Computed values

## HfCuAuIn (F4̄3m, #216)
DFT (r2SCAN) results
electronic density of states N(EF) with SO coupling: 0.31 per eV per atom